{"formula": "beta-Si3N4", "sg": "P63/m, #176", "case": "Sn-on-Si substitution, overall spin moment 0 μB when the defect charge is 0, 1 μB when it is -1", "xc": "HISS", "remark": "one charge is never the lowest (negative U); such barriers missed their lab check, and real ones can be far lower", "height of the crossing point above the initial-state minimum in the configuration coordinate diagram, electron capture at q = 0 [eV]": 0.10, "nonradiative electron capture barrier in the Marcus approximation, charge state 0 before capture [eV]": 0.10}
{"formula": "alpha-quartz SiO2", "sg": "P3221", "case": "interstitial O, net spin 1 μB at charge -1 and 0 μB at charge -2, in a metastable form at charge -2", "xc": "HSE06 + one-dimensional multiphonon theory", "remark": "from an extrapolated curve; other routes probably dominate; such values missed their lab check badly, and real capture can be far faster", "hole trapping cross-section at room temperature, direct multiphonon mechanism, trap charge -2 before capture [cm²]": 2e-24, "hole trapping cross-section at 450 K, direct multiphonon mechanism, trap charge -2 before capture [cm²]": 1.5e-23, "hole capture coefficient Cp at room temperature by direct multiphonon capture, initial charge state -2 [cm³/s]": 1.1e-17, "Ea of the hole-capture cross-section σp(T) around 300 K (initial charge state q = -2) [eV]": 0.10}
{"formula": "bare W(110) following fluorine adsorption, 1.2 × 10¹⁴ cm⁻² F added", "case": "reaction F(g) → F(surface), A = 0.85 nm² per surface cell", "xc": "rev-vdW-DF2//r2SCAN+rVV10", "remark": "r2SCAN+rVV10 missed its lab check", "average reaction energy from zero to this coverage [eV]": -5.06}
{"formula": "reaction Mo(acac)* → Mo(CH3C(O)CC(CH3)O)* + H* on Mo(110)", "case": "acac: acetylacetonate", "xc": "rev-vdW-DF2", "remark": "this method missed its lab check", "activation energy from the adsorbed reactant [eV]": 0.57}
{"formula": "Ge", "case": "substitutional Mo, charge state 0, 2 unpaired spins, defect concentration 1e20 cm⁻³", "xc": "PBEsol (partly with r2SCAN force constants) + T-matrix and Boltzmann transport", "remark": "the same calculation in r2SCAN missed its lab check; leaves out scattering by the defect's spin or reorientation; from a small supercell, whose images affect the defect strongly; the host's gap nearly or wholly closes in this functional", "thermal conductivity (lattice part, 200 K) [W/m·K]": 44.3, "thermal conductivity (lattice part, 400 K) [W/m·K]": 24.3, "thermal conductivity (lattice part, 600 K) [W/m·K]": 16.6}
{"formula": "polar orthorhombic (Pca21) HfO2 with Ce on 12.5% of the cation sites, with the dopants filling adjacent cation planes in turn, normal to the polar phase's c axis", "case": "stress-free, Hf28Ce4O64 cell, single domain, axis 1 the long one and 3 along the polarization as counted from fluorite", "xc": "PBEsol", "remark": "not checked against measurements", "stress-form piezoelectric constant (e33) [C/m2]": -1.44, "stress-form piezoelectric constant (e31) [C/m2]": -1.37, "stress-form piezoelectric constant (e32) [C/m2]": -1.49, "stress-form piezoelectric constant (e15) [C/m2]": -0.12, "stress-form piezoelectric constant (e24) [C/m2]": 0.64}
{"formula": "180° domain wall on the (10-10) plane in wurtzite AlN", "case": "m-plane IDB*, +4% basal-plane biaxial strain", "xc": "HSE06 on r2SCAN+rVV10 geometries", "remark": "not checked against measurements", "domain wall energy per unit area [mJ/m²]": 202, "Peierls energy barrier for one-step translation of the whole domain wall [mJ/m²]": 336.9}
{"formula": "the gas-phase ion-pair formation e⁻ + C2F5COF → CF3CFCFO⁺ + F⁻ + e⁻", "case": "parent molecule: pentafluoropropionyl fluoride", "xc": "ωB97M-V//ωB97X-D3(BJ)", "remark": "not checked against measurements", "reaction threshold energy from thermochemistry at 0 K [eV]": 11.49}